Calculated properties

Bi8Se3 [R-3m] / r2SCAN+rVV10 / net spin moment: 0.00 μB/atom
B2 PdBe, (100) surface plane / DFT (r2SCAN) / electron work function: 4.40 eV
CoBe [Pm-3m] / DFT (r2SCAN) / theoretical band gap Eg: 0.00 eV
NbSe5 [P-1] / r2SCAN+rVV10 / theoretical minimum direct band gap: 0.71 eV
Cu2PSe3 [P21/c] / r2SCAN+rVV10 / theoretical band gap Eg: 0.83 eV
GdNi4In [F-43m] / DFT (r2SCAN) / bulk modulus K: 144 GPa
RuGa3 [P42/mnm] / r2SCANh / theoretical band gap Eg: 0.97 eV
Y6TeO12 [R-3] / derived from HSE06, and from the study of self-trapping (r2SCAN, with the carrier's self-interaction removed), with any spin-orbit correction / theoretical conduction band minimum relative to the small hole polaron level, with any spin-orbit correction to Eg: 2.72 eV